DFT results

PBEsol gives a neutral titanium vacancy (V_Ti) in TiGeO4 (Cmmm) (24 atoms/cell) a mean outward NN displacement Δr around the defect of 0.114 angstrom and a maximum displacement of a host atom from its unrelaxed position of 0.182 angstrom.